Computed values

compound; space group; functional; result
Ga32O47S; C2; B3LYP; calculated energy gap 3.81 eV
LaYO2(O2); Cm, no. 8; r2SCAN for the defects, against the other code's G0W0 band edges; p-type pinning level above the G0W0 valence band edge 0.67 eV
LaZnB5O10 (lanthanum zinc pentaborate); P21/c, no. 14; r²SCAN; "theoretical density 4.36 g cm⁻³; decomposition energy (negative if stable) 0 meV per atom; E_coh per atom 6.54 eV atom⁻¹"
ZnIn2SnN4; Pmn21, no. 31; HSE06; "calculated direct gap E_g^dir 0.99 eV; calculated E_g (with SOC) 0.99 eV"